Calculated properties

## ScZrTaV (Pmm2), +2.25% biaxial strain in the (001) plane
PW91 results
DOS near E$_{F}$ (about ±0.2 eV): 1.177 states/eV per atom
mean Fermi velocity ⟨v$_{F}$⟩: 2.984 10⁵ m/s